InLaMg$_{2}$Si [I4mm] by PET-OMAD-S (machine-learned potential) -> bulk modulus B 56 GPa
Al$_{2}$CuPd [P4/mmm], neutral point defect V$_\text{Pd}$, 32-atom supercell, elemental reference states by HSE06 (remark: doubtful: it includes the strain energy of another functional's geometry) -> ΔE$_{f}$ 2.17 eV
GdKS$_{2}$ [R$\bar{3}$m], (11$\bar{2}$0) surface, 4.0 Å thick film by PBEsol -> highest spin moment of any atom 6.797 μ_B
Sr2InGa3S8 [P222] by PET-MAD-S 1.6 (machine-learned potential) -> speed of sound (shear waves, polycrystal) 2.487 km s⁻¹, Debye temperature Θ$_{D}$ from the average sound velocity 283.6 K
Y4PtAl3 [Pmm2] by PBEsol -> density of states within about 0.4 eV of the Fermi energy 0.856 states/eV per atom
In$_{3}$NPAs [Cm], point defect S$_\text{P}$ (site 1 of 2), on 1 of 6 sublattice sites by LDA -> computed energy of the lowest unoccupied state relative to the highest occupied state 0.000 eV
MoHfCN [P31m], point defect Bi$_\text{Mo}$ (3-fold site), on 1 of 9 sublattice sites by r2SCAN -> ΔE$_{sub}$ 2.37 eV
LaNi3GaB [P-31m], neutral Ni-on-Ga antisite, 36-atom cell, from the pure elements by OFR2 (remark: doubtful: it includes the strain energy of another functional's geometry) -> ΔE$_{f}$ 0.25 eV
Sc$_{2}$C [R$\bar{3}$m], (11$\bar{2}$0) surface, 13.2 Å thick film by HISS (remark: doubtful: it includes the strain energy of another functional's geometry) -> surface energy 2.09 J m⁻²
SnHf$_{2}$S$_{5}$Se [Cm] by HSE06+D3 -> theoretical density 5.565 g/cm3, ⟨d$_{NN}$⟩ 2.521 Å, length of lattice vector a 13.69 Å, lattice parameter b 3.645 Å, unit-cell edge length c 8.928 Å, conventional unit-cell parameter β 106.7 degrees
AgYMg$_{4}$ [Pmma] by PET-MAD-S 1.6 (machine-learned potential) -> bulk modulus B 47 GPa
MnAgO$_{2}$ [C2/m], (1 0 0) surface, 10.7 Å thick film by r2SCAN (remark: not the ground state) -> valence band maximum below the vacuum level 4.95 eV
NbAu2 [I4/mmm], neutral Au-on-Nb antisite, 27-atom cell by HISS -> density of states within about 0.4 eV of the Fermi energy 0.502 states/eV per atom
CaPt2GaSn [P4/nmm] by r2SCAN -> density of states within about 0.2 eV of the Fermi energy 0.531 states/eV per atom
NiCoMo$_{2}$ [I4/mmm] by r2SCAN -> length of lattice vector a 3.744 Å, unit-cell edge length c 7.399 Å, theoretical density 9.911 g/cm3, ⟨d$_{NN}$⟩ 2.632 Å, closest atom–atom distance 2.632 Å
In2S3, Br substituting for S (site 3 of 3) in a sheet, 1 in 12 by HSE12 (remark: doubtful) -> work function φ 4.19 eV
NaMoF6 [Fm-3m], (001) surface, 8.4 Å film by HSE06 -> magnetization M 0.12 μB per atom
Ga$_{5}$In$_{3}$P$_{2}$Sb$_{6}$ [Pmm2] by r2SCAN+rVV10 -> computed energy of the lowest unoccupied state relative to the highest occupied state 0.078 eV
CV$_{2}$ [P$\bar{3}$m1], point defect S$_\text{C}$, on 1 of 9 sublattice sites by MS0 -> density of states within about 0.4 eV of the Fermi energy 0.532 states/eV per atom
Ba3AsPS8 [P3m1] by PBEsol+D3(BJ) (remark: doubtful: the cell and its end members may not have kept one structure) -> formation energy referenced to the P$\bar{3}$m1 phases of Ba$_{3}$P$_{2}$S$_{8}$ and Ba$_{3}$As$_{2}$S$_{8}$ 2.901 meV atom⁻¹
Pd$_{2}$Mo [I4/mmm], neutral point defect O$_\text{i}$, supercell size: 27 atoms by r2SCAN -> density of states within about 0.4 eV of the Fermi energy 0.740 states/eV per atom
ScNbO4 [Pnc2], Mo substituting for Nb, 1 in 4 by r2SCAN+rVV10 -> total spin magnetic moment of the cell 1 μ_B, highest spin moment of any atom 0.557 μ_B
V$_{2}$Ti$_{2}$CN$_{3}$ [R$\bar{3}$m], (11$\bar{2}$0) surface, 5.9 Å thick film by PBEsol -> density of states within about 0.2 eV of the Fermi energy 0.520 states/eV per atom
PtCoFe$_{6}$ [Pmmm] by PBEsol -> length of lattice vector a 2.858 Å, lattice parameter b 4.084 Å, unit-cell edge length c 8.104 Å